DFT results

Task: estimate the r2SCAN result for Ag4Au3Ga2 in C2/m.
Answer: imaginary dielectric function ε_2 (interband only) at 0.5 eV 74, imaginary dielectric function ε_2 (interband only) at 0.75 eV 64, imaginary dielectric function ε_2 (interband only) at 1 eV 56, imaginary dielectric function ε_2 (interband only) at 1.25 eV 32, imaginary dielectric function ε_2 (interband only) at 1.5 eV 21 and imaginary dielectric function ε_2 (interband only) at 2 eV 12

Task: estimate the r2SCAN result for Yb2BiO2(AsO4) in Cmc21, #36.
Answer: Yb atomic magnetic moment μ(Yb) 0.13 Bohr magnetons

Q: What does r²SCAN+rVV10 give for ordered Mg0.5Zn0.5Te in Pna21, #33?
A: The formation energy is -0.76 eV per atom.

Q: What does r2SCAN give for NaAgSe in P4/nmm, #129?
A: The effective mass of electrons is 0.13 m0.